Calculated properties

(10-10) Ag3MgCa2 surface (P-3m1), 13.0 Å film by HSE06 (remark: doubtful) → density of states within about 0.2 eV of the Fermi level 0.503 states/eV per atom
(001) SnNiLaSi surface (Cmcm), 6.5 Å film by r²SCAN → mean distance to the nearest neighbour 2.583 Å, distance between the film's outermost nuclei 4.935 Å, shortest distance between two atoms 2.233 Å
ordered AlAs0.25Sb0.75 (P3m1), neutral vacant antimony site (site 2 of 3), 72-atom cell by PBEsol+D3(BJ) (remark: doubtful: the moment doesn't fit the electron count, so bands are partly filled on this k-mesh) → net spin moment of the cell 0.624 μB, largest spin moment on one atom 0.098 μB
(010) MoTa2Ti surface (Immm), 4.6 Å film by GGA-PBEsol → work function 4.58 eV
KLaNb2O6 (I-42m), (100) surface, 5.6 Å film by GGA-PBEsol → calculated band gap 0.00 eV
Zr2Ag (I4/mmm), Au substituting for Ag, 1 in 9 by GGA-PBEsol → density of states within about 0.4 eV of the Fermi level 0.768 states/eV per atom
(100) Ni5Pd2Co2 surface (C2/m), 5.1 Å film by PBEsol+DMFT → largest lasting moment of a d shell in the paramagnet 1.885 μB, largest instantaneous moment of a d shell 1.964 μB
Al5Ag4 (P-1) by HSE06 (remark: doubtful: it includes the strain energy of another functional's geometry) → formation energy -0.02 eV per atom
Rh2MoZr3 (P4/mmm), neutral vacant molybdenum site, 24-atom cell by SCAN → density of states within about 0.4 eV of the Fermi level 0.700 states/eV per atom
SrVCoP2 (I-4m2), (100) surface, 7.6 Å film by r²SCAN (remark: doubtful: it includes the strain energy of another functional's geometry) → surface energy 1.45 J/m²
ordered InP0.25As0.25Sb0.5 (P-4m2), neutral indium-on-antimony antisite defect, 32-atom cell, from the pure elements by GGA-PBEsol (remark: doubtful) → formation energy 1.26 eV
TiIrZn2 (F-43m) by PET-MAD-S 1.6 (machine-learned potential) → elastic constant C11 151.9 GPa, elastic constant C12 155.3 GPa, elastic constant C44 70.32 GPa
Bi2CuTi4 (I4/mcm) by GGA-PBEsol (remark: without LO-TO splitting) → highest zone-center phonon 322 cm⁻¹
Fe5Pt5Pd2 (C2/m), (100) surface, 18.1 Å film by r²SCAN → magnetic moment 1.52 μB per atom
MgLa2GeO6 (R-3), Li substituting for Ge, 1 in 4 by HLE16 → net spin moment of the cell 2.999 μB, largest spin moment on one atom 0.451 μB
TiS2I2 (C2/m), sheet, 2 layers by r2SCAN+D3(BJ) → mean distance to the nearest neighbour 2.435 Å, height between the outermost atoms 10.73 Å, mean spacing of the layers 6.887 Å